We ran rev-vdW-DF2 on SiH3SiH2 adsorbed on Ru(0001) precovered with 1.9 acac per nm² (1.59 nm² cell, acac: acetylacetonate) (remark: this method missed its lab check on clean surfaces; an adsorbate has partly split; an adsorbed state may be short-lived) and found that its formation energy w.r.t. SiH₄(g) + H₂(g) is -4.06 eV.

When CHC adsorbed on the Rh(111) surface precovered with 4.0 × 10^14 CH₃C/cm² (1.01 nm² cell) is calculated with optB88-vdW//rev-vdW-DF2 (remark: the same calculation in rev-vdW-DF2 missed its lab check on clean surfaces), the formation energy w.r.t. CH₄(g) + H₂(g) is 2.71 eV and the change in adsorption energy relative to the clean surface (positive = weaker binding) is 0.14 eV.

We ran HSE06 (relaxed in HSE06) on interstitial H in a non-crystalline In-Ga-Zn mixed oxide (In:Ga:Zn = 1:2:1 by moles of metal) (mean over sites, Fermi level at the conduction band minimum, against ½H2) (remark: a learned potential made the glass; not checked against measurements) and found that its formation energy in charge state +1 is -0.44 eV and its q = -1 formation energy (hydride-only data for q = -1) is 0.80 eV.

We ran rev-vdW-DF2 on AlHCl(ads) on W(110) (remark: this method missed its lab check) and found that its energy of formation from Al(s) and HCl(g) is -3.00 eV.

When Si-terminated hexagonal MoSi₂(101̄1) with adsorbed CHCHCHC is calculated with rev-vdW-DF2 (remark: this method missed its lab check), the formation energy w.r.t. CH₄(g) + H₂(g) is 4.30 eV.

We ran r²SCAN+rVV10//rev-vdW-DF2 on SiH2I adsorbed on Si-terminated IrSi(011) (axes b < a < c) (remark: the same calculation in rev-vdW-DF2 missed its lab check; some starts fell apart, so it may be short-lived) and found that its E_form (ref. SiH₄(g), HI(g), H₂(g)) is -2.89 eV.

We ran RPBE//rev-vdW-DF2 on Ir(acac) adsorbed on Ir(111) (acac: acetylacetonate) (remark: the same calculation in rev-vdW-DF2 missed its lab check) and found that its formation energy ΔE_f with respect to solid iridium and gaseous CH₄, H₂O and H₂ is 7.63 eV.

When the CH/HfSi(210) adsorption system (Si-terminated surface, crystal axes chosen so that b < c < a) is calculated with r²SCAN+rVV10//rev-vdW-DF2 (remark: the same calculation in rev-vdW-DF2 missed its lab check), the formation energy w.r.t. CH₄(g) + H₂(g) is 1.15 eV.

We ran RPBE//rev-vdW-DF2 on O adatom on Mo(110) precovered with 2.9 (CH₃)₃CN per nm² (1.75 nm² cell) (remark: the same calculation in rev-vdW-DF2 missed its lab check on clean surfaces) and found that its formation energy w.r.t. H₂O(g) + H₂(g) is -1.38 eV.

We ran DD-PBE0 on oxygen interstitial defect in a-In-Ga-O, In/Ga = 1/2 (at a site where it rests at charge 0 as a peroxide ion, with O bonded to Ga at 1.82 Å, and O bonded to Ga at 1.81 Å, Ga at 2.22 Å, Fermi level at the conduction band minimum, against ½O2) (remark: a learned potential made the glass; not checked against measurements, and a related check on crystals missed; a single hole may be bound too weakly; one site in one model; includes a lasting rearrangement of the glass; a lower form of another sort isn't counted) and found that its formation energy in charge state -1 is 0.00 eV.

We ran optB88-vdW//rev-vdW-DF2 on atomic Ni adsorbed on Al/Ni-terminated NiAl(110) precovered with 7.5 Al(CH3) per nm² (0.94 nm² cell) (remark: the same calculation in rev-vdW-DF2 missed its lab check on clean surfaces) and found that its formation energy referenced to solid Ni is -0.45 eV and its change in adsorption energy relative to the clean surface (positive = weaker binding) is -1.37 eV.

When one excess H2O in molecular or dissociated (2 OH) form in a-InGaZnO₄ with its density lowered to 4.75 g/cm³ (mean over sites beside voids, Fermi level at the conduction band minimum, against water vapour) is calculated with DD-PBE0 (remark: a learned potential made the glass; not checked against measurements, and a related check on crystals missed; without dispersion), the formation energy (charge 0, as two hydroxyls) is -1.50 eV and the formation energy (charge 0, as a whole molecule) is -1.01 eV.

When SiClCH3 adsorbed on Si-terminated C49-TiSi2(021) (axes a < c < b) is calculated with rev-vdW-DF2 (remark: this method missed its lab check), the ΔE_f [CH₄(g)/SiH₄(g)/HCl(g)/H₂(g) reference] is -1.35 eV.

We ran DD-PBE0 on an interstitially incorporated N₂ molecule in amorphous indium-gallium oxide (In:Ga molar ratio of 1:1) (at a site beside a void where it rests at charge 0 as an N2 molecule, with N bonded to no metal, and N bonded to no metal, Fermi level at the conduction band minimum, against N2 gas) (remark: a learned potential made the glass; not checked against measurements; without dispersion; one site in one model) and found that its formation energy in charge state 0 is 0.97 eV.

We ran RPBE//rev-vdW-DF2 on monatomic hydrogen adsorbed on the (100) facet of CoSi terminated by both Co and Si after uptake of 7.7 oxygen adatoms per square nanometer (1.17 nm² cell) (remark: the same calculation in rev-vdW-DF2 missed its lab check on clean surfaces; the surface itself rearranges; the layer rearranges into a lower form than its reference; an adsorbed state may be short-lived; the layer has a lower arrangement that the search missed) and found that its formation energy with H₂(g) as the reference state is -0.32 eV and its change in adsorption energy relative to the clean surface (positive = weaker binding) is -0.21 eV.

We ran r²SCAN on F on O's site in amorphous Ga-Zn oxide (Ga:Zn = 1:2) (at an O site originally bonded to Zn at 1.95 Å, Zn at 1.97 Å, Zn at 2.00 Å, Zn at 2.02 Å, Fermi level at the conduction band minimum, against ½F2 and ½O2) (remark: a learned potential made the glass; not checked against measurements; one site in one model; in a larger cell the conduction band may take its electrons; includes a lasting rearrangement of the glass) and found that its formation energy in charge state -1 is 0.91 eV.

When PH adsorbate on PtSi(011) with Si termination, indexed with axes b < a < c is calculated with rev-vdW-DF2 (remark: this method missed its lab check), the formation energy w.r.t. PH₃(g) + H₂(g) is -0.60 eV.

We ran r²SCAN on N_O in amorphous In-Ga-Zn-O (In:Ga:Zn = 2:1:2) (at an O site originally bonded to Ga at 1.82 Å, In at 2.17 Å, In at 2.27 Å, In at 2.31 Å, Fermi level at the conduction band minimum, against ½N2 and ½O2) (remark: a learned potential made the glass; not checked against measurements, and a related check on crystals missed; one site in one model) and found that its formation energy in charge state +1 is 5.66 eV and its formation energy in charge state -1 is 3.67 eV.

When N(CH₃)₂(ads) on Cu(111) is calculated with r²SCAN+rVV10//rev-vdW-DF2 (remark: the same calculation in rev-vdW-DF2 missed its lab check), the E_form (ref. CH₄(g), NH₃(g), H₂(g)) is 1.95 eV.

We ran r²SCAN on a-Al₂O₃/a-SiO₂ interface with a nearby oxygen vacancy (4.7 Å into the amorphous SiO2 from interface 1, at a site bonded to 2 Si, Fermi level at the VBM of amorphous Al2O3, against O2 molecules) (remark: one site in one model; not checked against measurements) and found that its defect formation energy in charge state +2 is 3.00 eV and its defect formation energy in charge state 0 is 5.66 eV.

We ran optB88-vdW//rev-vdW-DF2 on CHCHCH adsorbed on Hf/N-terminated HfN(100) (remark: the same calculation in rev-vdW-DF2 missed its lab check; the program warned about an electronic state) and found that its formation energy w.r.t. CH₄(g) + H₂(g) is 3.01 eV.

When F_O in amorphous In-Ga-Zn-O (In:Ga:Zn = 2:1:3) (at an O site originally bonded to Zn at 1.85 Å, Zn at 2.10 Å, In at 2.15 Å, Fermi level at the conduction band minimum, against ½F2 and ½O2) is calculated with HSE (remark: a learned potential made the glass; not checked against measurements; one site in one model; includes a lasting rearrangement of the glass), the formation energy in charge state -1 is 0.49 eV.

We ran r²SCAN+rVV10//rev-vdW-DF2 on CHOH adsorbed on Si-terminated NiSi2(111) (remark: the same calculation in rev-vdW-DF2 missed its lab check) and found that its E_form (ref. CH₄(g), H₂O(g), H₂(g)) is 2.07 eV.

We ran HISS on near-interface V_N in a SiO₂/Si₃N₄ stack (5.8 Å into the amorphous Si3N4 from interface 1, at a site bonded to 3 Si, Fermi level at the VBM of amorphous Si3N4, against N2 molecules) (remark: one site in one model; includes a wider rearrangement of the stack; not checked against measurements) and found that its defect formation energy in charge state +1 is 0.76 eV, its defect formation energy in charge state 0 is 2.99 eV and its defect formation energy in charge state -3 is 15.42 eV.